crystal, space group, method, result
SnZr2ScC, "P4/mmm, No. 123", DFT (r2SCAN), "electrons per atom (filled shells, Sc 3d) 1.9; band centre from the Fermi level (filled shells, Sc 3d) -2.43 eV; electrons per atom (filled shells, Zr 4d) 3.1; band centre from the Fermi level (filled shells, Zr 4d) -2.61 eV; electrons per atom (filled shells, Sn 5s) 1.3; band centre from the Fermi level (filled shells, Sn 5s) -8.47 eV"
Ca2Si9B36C, "Cm, No. 8", DFT (r2SCAN), "electrons per atom (filled shells, Si 3p) 2.6; band centre from the Fermi level (filled shells, Si 3p) -2.65 eV; electrons per atom (filled shells, B 2p) 2.4; electrons per atom (filled shells, C 2p) 3.4; band centre from the Fermi level (filled shells, C 2p) -3.48 eV"